Simulation summary

PBE run on CsCl-type CoSi (Pm-3m) finished: density of states within about 0.2 eV of the Fermi level = 0.823 states/eV per atom, mean Fermi velocity = 2.517 10⁵ m/s, spin polarisation near the Fermi level = -57.34 %, largest spin moment on one atom = 0.604 μB
PBE run on HfZr2N3 (P-3m1) finished: energy of formation = -1.7 eV per atom